Simulation summary

r²SCAN ΔSCF on r²SCAN+rVV10 geometries run on bare amorphous InGaZnO4, Cl atom (in ClH2Si; bonded to Si, and to Zn of the surface) of reacted SiH2Cl2 (split into ClH2Si (on O and Zn) and Cl (on Ga)), coverage 0.86 per nm² (remark: its lab check passed, but had no case like this; one small patch, and a learned potential made the glass; other products may be lower) finished: Cl 2p3/2 core-level binding energy (CLBE, from the surface's pre-adsorption vacuum level, aligned to one measured peak) = 206.15 eV
HSE06 ΔSCF on r²SCAN+rVV10 geometries run on amorphous SiO2 with 4.1 Si-CH3 per nm², Cl atom (in ClF, which has no bond to the surface; bonded to F) of reacted ClF3 (split into ClF (with no bond to the surface), CH3F (with CH3 from the slab, with no bond to the surface) and F (on Si)), coverage 0.69 per nm² (remark: its lab check passed, but had no case like this; one small patch, and a learned potential made the glass; other products may be lower; less sure, as electrons probably drifted into a level that the hole pulls down; a charge-transfer final state, so the main line may lie higher) finished: Cl 2p3/2 core-level binding energy (CLBE, from the surface's pre-adsorption vacuum level, aligned to one measured peak) = 207.14 eV
PBEsol ΔSCF on r²SCAN+rVV10 geometries run on bare cubic TaN(100), distorted, Cl atom (bonded to Ta of the surface) of reacted SiHCl3 (split into Cl2HSi (on Ta) and Cl (on Ta)), coverage 0.65 per nm² (remark: its lab check passed, but had no case like this; the thin slab distorts; the surface is metastable, as it has a lower form; the slab is probably too thin, so it may be 0.4 eV off; other products may be lower) finished: binding energy E_b of the chlorine 2p3/2 level with respect to the Fermi energy after calibration to one experimental line = 198.46 eV
PBEsol ΔSCF on r²SCAN+rVV10 geometries run on amorphous Al2O3 with 7.2 OH groups/nm², Cl atom (bonded to Hf, and to Al of the surface) of intact adsorbed HfCl4, adsorbed at a surface density of 0.90 × 10¹⁴ per cm² (remark: its lab check passed, but had no case like this; one small patch, and a learned potential made the glass; the surface is metastable, as it has a lower form; a bond of the surface opens) finished: Cl 2p3/2 core-level binding energy (CLBE, from the surface's pre-adsorption vacuum level, aligned to one measured peak) = 203.75 eV
r²SCAN ΔSCF on r²SCAN+rVV10 geometries run on clean m-HfO2(-111), Cl atom (bonded to Si, and to Hf of the surface; one of 2 alike) of intact adsorbed SiCl4, adsorbed at a surface density of 0.76 × 10¹⁴ per cm² (remark: its lab check passed, but had no case like this; at best metastable, as a reacted form is lower) finished: Cl 2p3/2 core-level binding energy (CLBE, from the surface's pre-adsorption vacuum level, aligned to one measured peak) = 204.44 eV
r²SCAN ΔSCF on r²SCAN+rVV10 geometries run on clean Rh(111), Cl atom (in Cl3Hf; bonded to Hf) of the adsorbed product of the step HfCl4 → HfCl3* + Cl*, adsorbed at a surface density of 1.01 × 10¹⁴ per cm² (remark: its lab check passed, but had no case like this; the product may have lower forms) finished: binding energy E_b of the chlorine 2p3/2 level with respect to the Fermi energy after calibration to one experimental line = 198.52 eV
PBEsol ΔSCF on r²SCAN+rVV10 geometries run on clean rutile TiO2(110) surface, Cl atom (bonded to Ti of the surface) of the adsorbed product of the step MoO2Cl2 → MoO2Cl* + Cl*, adsorbed at a surface density of 0.87 × 10¹⁴ per cm² (remark: its lab check passed, but had no case like this; the product may have lower forms) finished: Cl 2p3/2 core-level binding energy (CLBE, from the surface's pre-adsorption vacuum level, aligned to one measured peak) = 203.93 eV
r²SCAN ΔSCF on r²SCAN+rVV10 geometries run on clean Cu(111), Cl atom (in Cl3Si; bonded to Si; one of 2 alike) of reacted SiCl4 (split into Cl3Si (on Cu) and Cl (on Cu)), adsorbed at a surface density of 1.14 × 10¹⁴ per cm² (remark: its lab check passed, but had no case like this; other products may be lower) finished: binding energy E_b of the chlorine 2p3/2 level with respect to the Fermi energy after calibration to one experimental line = 199.01 eV
r²SCAN ΔSCF on r²SCAN+rVV10 geometries run on hydroxylated hexagonal La2O3(0001) (10.0 OH/nm²), Cl atom (in ClMoO2; bonded to Mo) of the adsorbed product of the step O-H* + MoO2Cl2 → O-MoO2Cl* + HCl, adsorbed at a surface density of 0.83 × 10¹⁴ per cm² (remark: its lab check passed, but had no case like this; one of several forms of this termination; the surface is metastable, as it has a lower form; the product may have lower forms; a little less sure, as it converged slowly) finished: Cl 2p3/2 core-level binding energy (CLBE, from the surface's pre-adsorption vacuum level, aligned to one measured peak) = 202.35 eV
HSE06 ΔSCF on r²SCAN+rVV10 geometries run on clean rutile SnO2(110) surface, Cl atom (in Cl3Hf; bonded to Hf, and to Sn of the surface; one of 2 alike) of the adsorbed product of the step HfCl4 → HfCl3* + Cl*, adsorbed at a surface density of 0.78 × 10¹⁴ per cm² (remark: its lab check passed, but had no case like this; the product may have lower forms) finished: Cl 2p3/2 core-level binding energy (CLBE, from the surface's pre-adsorption vacuum level, aligned to one measured peak) = 205.56 eV
RPBE ΔSCF on r²SCAN+rVV10 geometries run on p(2×1)-O/Mo(110) (0.5 ML, threefold hollow), Cl atom (in Cl4Mo; bonded to Mo, and to 3 Mo of the surface) of reacted MoCl5 (split into Cl4Mo (on Mo and O) and Cl (on Mo)), adsorbed at a surface density of 0.89 × 10¹⁴ per cm² (remark: its lab check passed, but had no case like this; other products may be lower) finished: binding energy E_b of the chlorine 2p3/2 level with respect to the Fermi energy after calibration to one experimental line = 199.09 eV
RPBE ΔSCF on r²SCAN+rVV10 geometries run on O/TiN(111) (1 ML in bulk-continuation N sites, 1/3 of the O present as OH), Cl atom (bonded to Mo, and to Ti of the surface; Cl-Mo 2.37 Å, Cl-surface Ti 2.55 Å) of intact adsorbed MoOCl4, adsorbed at a surface density of 1.08 × 10¹⁴ per cm² (remark: its lab check passed, but had no case like this; an idealized termination; a bond of the surface opens) finished: binding energy E_b of the chlorine 2p3/2 level with respect to the Fermi energy after calibration to one experimental line = 198.94 eV
PBEsol ΔSCF on r²SCAN+rVV10 geometries run on clean MgO(100) surface, Cl atom (bonded to Si, and to Mg of the surface) of intact adsorbed SiMe3Cl, adsorbed at a surface density of 0.71 × 10¹⁴ per cm² (remark: its lab check passed, but had no case like this; at best metastable, as a reacted form is lower) finished: Cl 2p3/2 core-level binding energy (CLBE, from the surface's pre-adsorption vacuum level, aligned to one measured peak) = 204.81 eV
RPBE ΔSCF on r²SCAN+rVV10 geometries run on clean Ru(0001), Cl atom (bonded to 3 Ru of the surface; one of 2 alike) of reacted WCl5 (split into Cl3W (on Ru) and 2 × Cl (on Ru)), adsorbed at a surface density of 0.99 × 10¹⁴ per cm² (remark: its lab check passed, but had no case like this; other products may be lower) finished: binding energy E_b of the chlorine 2p3/2 level with respect to the Fermi energy after calibration to one experimental line = 198.86 eV
r²SCAN ΔSCF on r²SCAN+rVV10 geometries run on bare Si(100) slab with p(2×2) dimer buckling, Cl atom (in Cl2Ge; bonded to Ge, and to Si of the surface; one of 2 alike) of reacted GeCl4 (split into Cl2Ge (on Si) and 2 × Cl (on Si)), adsorbed at a surface density of 0.85 × 10¹⁴ per cm² (remark: its lab check passed, but had no case like this; other products may be lower) finished: Cl 2p3/2 core-level binding energy (CLBE, from the surface's pre-adsorption vacuum level, aligned to one measured peak) = 204.56 eV
RPBE ΔSCF on r²SCAN+rVV10 geometries run on gaseous tin dichloride (SnCl2), Cl atom (bonded to Sn; one of 2 alike), isolated gas-phase molecule finished: vacuum-referenced Cl 2p3/2 core-level binding energy calibrated against one experimental peak = 205.08 eV, chemical shift ΔE_b of the chlorine 2p3/2 binding energy relative to chlorine bonded to hydrogen in HCl vapour = -2.31 eV
PBEsol ΔSCF on r²SCAN+rVV10 geometries run on AlN(0001), with three F for every four top Al atoms, Cl atom (bonded to Al of the surface; accepting an H bond from F) of reacted HCl (split into Cl (on Al) and H (on F)), coverage 1.00 per nm² (remark: its lab check passed, but had no case like this; the slab has an unscreened polarization field; the slab's own field lowers the top's lines by roughly 0.55 eV against the substrate's; other products may be lower) finished: Cl 2p3/2 core-level binding energy (CLBE, from the surface's pre-adsorption vacuum level, aligned to one measured peak) = 205.66 eV
PBEsol ΔSCF on r²SCAN+rVV10 geometries run on clean m-ZrO2(-111), Cl atom (in Cl3Hf; bonded to Hf, and to Zr of the surface; Cl-Hf 2.49 Å, Cl-surface Zr 2.81 Å) of the adsorbed product of the step HfCl4 → HfCl3* + Cl*, adsorbed at a surface density of 0.75 × 10¹⁴ per cm² (remark: its lab check passed, but had no case like this; the product may have lower forms) finished: Cl 2p3/2 core-level binding energy (CLBE, from the surface's pre-adsorption vacuum level, aligned to one measured peak) = 204.21 eV
PBEsol ΔSCF on r²SCAN+rVV10 geometries run on bare Ge(100), with buckled dimers (p(2×2)), Cl atom (in ClMoO2; bonded to Mo) of the adsorbed product of the step MoO2Cl2 → MoO2Cl* + Cl*, coverage 0.78 per nm² (remark: its lab check passed, but had no case like this; the product may have lower forms; less sure, as electrons probably drifted into a level that the hole pulls down) finished: Cl 2p3/2 core-level binding energy (CLBE, from the surface's pre-adsorption vacuum level, aligned to one measured peak) = 203.46 eV
RPBE ΔSCF on r²SCAN+rVV10 geometries run on clean RuAl(110) surface, Cl atom (bonded to W) of intact adsorbed WOCl4, adsorbed at a surface density of 1.00 × 10¹⁴ per cm² (remark: its lab check passed, but had no case like this; at best metastable, as a reacted form is lower; a charge-transfer final state, so the main line may lie higher) finished: binding energy E_b of the chlorine 2p3/2 level with respect to the Fermi energy after calibration to one experimental line = 197.99 eV
PBEsol ΔSCF on r²SCAN+rVV10 geometries run on clean Ir(111), Cl atom (bonded to 3 Ir of the surface; one of 2 alike) of the adsorbed product of the step SiH2Cl* → SiH2* + Cl* (earlier: SiH2Cl2 dissociates at its bond to Cl), adsorbed at a surface density of 0.98 × 10¹⁴ per cm² (remark: its lab check passed, but had no case like this; one H had left the Si atom beforehand, which the equation doesn't show; the product may have lower forms) finished: binding energy E_b of the chlorine 2p3/2 level with respect to the Fermi energy after calibration to one experimental line = 198.78 eV
RPBE ΔSCF on r²SCAN+rVV10 geometries run on clean NiAl(110) surface, Cl atom (bonded to Ta) of intact adsorbed TaCl5, adsorbed at a surface density of 1.08 × 10¹⁴ per cm² (remark: its lab check passed, but had no case like this; a charge-transfer final state, so the main line may lie higher) finished: binding energy E_b of the chlorine 2p3/2 level with respect to the Fermi energy after calibration to one experimental line = 197.73 eV
r²SCAN ΔSCF on r²SCAN+rVV10 geometries run on clean NiSi(010) (Pnma setting, b the shortest axis), Cl atom (bonded to Si of the surface) of reacted SiCl2 (split into ClSi (on Ni and Si) and Cl (on Si)), adsorbed at a surface density of 0.89 × 10¹⁴ per cm² (remark: its lab check passed, but had no case like this; the thin slab distorts; the surface is metastable, as it has a lower form; other products may be lower) finished: binding energy E_b of the chlorine 2p3/2 level with respect to the Fermi energy after calibration to one experimental line = 198.60 eV
RPBE ΔSCF on r²SCAN+rVV10 geometries run on clean Al(111), Cl atom (bonded to Mo, and to Al of the surface; one of 2 alike) of intact adsorbed MoO2Cl2, adsorbed at a surface density of 0.91 × 10¹⁴ per cm² (remark: its lab check passed, but had no case like this; partly dissociated, with a bond stretched by over 18%; at best metastable, as a reacted form is lower) finished: binding energy E_b of the chlorine 2p3/2 level with respect to the Fermi energy after calibration to one experimental line = 198.59 eV